LAK on r2SCAN geometries predicts that an O atom (bonded to 1 In, 1 Ga and 2 Zn; to 1 In, 1 Ga and 1 Zn without the defect; 3.18 Å from the defect) at an O vacancy (charge 0; the missing O was bonded to 2 Ga and 1 Zn; nearest metals Zn at 1.4 Å, Ga at 1.6 Å, Ga at 2.6 Å, Ga at 3.2 Å and Zn at 3.5 Å) in InGaZnO4 (amorphous, quench rate = 3 K/ps) (remark: such values missed their lab check; a learned potential made the glass; the sign means little, as η is near 1) has a ¹⁷O C_Q of -2.53 MHz.